{"formula": "reaction of Ta(OH)3F2 with H2O to form Ta(OH)4F and HF in the gas phase", "xc": "CCSD(T)//ωB97X-D3(BJ)", "remark": "the same calculation in ωB97M-V missed its lab check on transition metals' reaction enthalpies", "molar reaction enthalpy ΔrH at T = 298 K [kJ mol⁻¹]": 34.0}
{"formula": "tetragonal P42/nmc ZrO2 co-doped with V on 6.25% of cation sites and N on 3.12% of anion sites", "case": "zero pressure, one Zr30V2O62N2 SQS", "xc": "r²SCAN", "remark": "the same calculation in r2SCAN+rVV10 missed its lab check", "energy relative to the polar orthorhombic Pca2_1 phase [meV per formula unit]": 5.7}
{"formula": "AlN(10-10), with one NH2 on each top Al and one H on each top N", "case": "band of the wag of NH2 bonded to Al (the lower in wavenumber of 2 such; one mode per cell) at the reacting site after the step N-H* + HfCl4 → N-HfCl3* + HCl, 0.9 nm² cell", "xc": "rev-vdW-DF2", "remark": "the product may have lower forms; less sure, as it couples to atoms that were held", "harmonic frequency ω [cm-1]": 611}
{"formula": "molybdenite (molybdenum disulfide)", "sg": "#194", "case": "H in an interstitial position (H_i), N↑ − N↓ equivalent to 1 μB at q = 0 and 0 μB at q = -1", "xc": "r²SCAN", "remark": "such values missed their lab check", "full width at half maximum of the emission band at 0 K for hole capture at charge -1 [eV]": 0.10}
{"formula": "Si(110) with every top Si atom bearing a single F", "case": "etch step (*Si)SiF3 + Cl(g) → *Si• + SiClF3(g) (Cl• breaking the last Si-Si back bond; once the site has reacted with 2 F2), 1.25 nm² slab cell", "xc": "transition-state theory on HSE06-D3(BJ)//r²SCAN+rVV10 with a CCSD(T) cluster correction", "remark": "this method missed its lab check on barriers; a barrierless path may exist; semilocal DFT tends to lower or remove radicals' barriers", "log10 k (k in s⁻¹) at 25 °C, starting from the adsorbed state": 3.1}
{"formula": "Si-Si bond of Si(OH)2-Si on an edge of an H-terminated ten-atom silicon cluster (a (100) surface model), oxidized by H2O2 in the presence of HCl in water", "case": "1 mol dm⁻³ preassociated etchant, 3 further water molecules treated explicitly, oxidation in more than one elementary step", "xc": "ωB97M-V/C-PCM//B3LYP-D4", "remark": "this method missed its lab check", "Gibbs free energy of the reactant complex relative to the separated reactants at 25 °C [kJ mol⁻¹]": 10.7, "Gibbs free energy difference ΔG at 25 °C of transition state 1 (Si-O formation accompanied by H transfer) with respect to the sum of the isolated reactants [kJ mol⁻¹]": 53.4, "ΔG(INT1, adduct) at 25 °C relative to separated reactants [kJ mol⁻¹]": 42.3, "Gibbs energy ΔG of the 2nd intermediate (addition complex) relative to the infinitely separated reactants at 25 °C [kJ mol⁻¹]": 51.1, "free-energy level of the third transition state relative to the separated reactants, Si-O bond making with Si-Si and O-O scission and H transfer, 25 °C [kJ mol⁻¹]": 95.7, "Gibbs free energy of the product complex relative to the separated reactants at 25 °C [kJ mol⁻¹]": -517.3}
{"formula": "vacancy on the Si site near the Al2O3-on-4H-SiC(0001) interface", "case": "Si-terminated (0001) 4H-SiC/Al2O3 interface 1, site 5.9 Å from it on the 4H-SiC side, bonded to 4 C", "xc": "HSE06", "remark": "one site in one model", "net spin polarization N↑ − N↓ in charge state -2 [μB]": 2, "minimum C–C distance across the vacancy (q = -2) [Å]": 3.34, "Hirshfeld spin moment of the C atom carrying the most spin, charge state -2 [μB]": 0.54}
{"formula": "monoclinic zirconia", "case": "Cl at the O position complexed with Sc at the Zr position (Cl_O–Sc_Zr), lowest formation energy configuration for each q", "xc": "DD-r²SCAN", "remark": "not checked against measurements", "Ω_rel for q = -1 with EF at the valence-band maximum [Å^3]": 6.8, "relaxation volume (charge state -1, electron reservoir at the CBM) [Å^3]": 6.5}
{"formula": "bare Ir(111)", "case": "band of the symmetric C-H stretch of CH3 bonded to N (5 modes per cell) at the reacting site after the step Hf(NMe2)4 → Hf(NMe2)3* + NMe2*, 1.0 nm² cell", "xc": "GGA-PBEsol", "remark": "such values missed their lab check in r2SCAN+rVV10; the product may have lower forms", "intensity-weighted band centre (harmonic) [cm-1]": 2837}
{"formula": "acid hydrolysis of the Si–N bond in the SiCN cluster model SiF3-NHSi(CH3)3 by aqueous H3O⁺", "case": "with 3 extra explicit water molecules and 1 M etchant, via an associative route", "xc": "ωB97M-V/C-PCM//B3LYP-D4", "remark": "this method missed its lab check; the change with temperature is unreliable; probably too high, as the hydronium must stay beside the bond; ωB97M-V's Si-N barriers are far below those from measured etch rates", "log10(k_Eyring/s⁻¹) per bond at 80 °C with 1 mol/L etchant": 1.4, "log10(k_Eyring/s⁻¹) per bond at 160 °C with 1 mol/L etchant": 1.6}
{"formula": "aqueous conversion of [Ge(C4H4O5)(OH)3]⁻ (trigonal bipyramidal, singlet, ligand bound by 1 alcohol O and 1 carboxyl O, protonated at carboxyl O) to [Ge(C4H3O5)(OH)2(H2O)]⁻ (octahedral, singlet, ligand bound by 1 alcohol O and 2 carboxyl O)", "case": "balanced by liquid water; ligand, in any protonation state: L-malate", "xc": "ωB97M-V/SMD//B3LYP-D4 with 12 explicit outer waters and a learned potential's vibrations", "remark": "not checked against measurements; unsure by about 10 kJ/mol", "standard Gibbs energy change at 25 °C [kJ mol⁻¹]": 4.0}
{"formula": "a free-standing (100) film of 8 cation layers cut from tetragonal (P42/nmc) Hf0.5Zr0.5O2", "case": "indexed on a 3.6 × 3.6 × 5.2 Å cell, Hf and Zr in alternate planes, with 3 HCl taken up on each face per 37 Å² cell", "xc": "r²SCAN+rVV10", "remark": "not checked against measurements; the bare film is only metastable", "binding energy per adsorbed HCl relative to the pristine film (negative for favorable binding) [eV]": -1.732}